We ran r2SCAN on sulvanite-type copper tantalum telluride (remark: another defect is cheaper) and found that its minimum site-exchange energy of two unlike atoms is 3.04 eV. We ran an optimally tuned hybrid (PBE-based) on ordered Mg0.75Cd0.25Se (P-43m) and found that its tuned fraction of short-range exact exchange is 39.4 % and its Wannier function spread (tuning orbital) is 2.63 Å². We ran HSE06 on alpha-copper indium diselenide and found that its calculated E_g^dir is 0.83 eV, its calculated band gap in the presence of spin-orbit coupling is 0.75 eV, its density ρ is 5.61 g/cc and its energy above the lowest-energy combination of other phases is -69 meV/atom. Measurements on CuInSe2 (I-42d) find a band gap of 1.02 eV (chalcopyrite, 300 K), a band gap of 1.04 eV (chalcopyrite, 300 K) and a density of 5.75 g/cm³. We ran r²SCAN+rVV10 on AgAsPPr (Pnma) and found that its shear modulus is 52 GPa and its modulus of elasticity in tension is 131 GPa.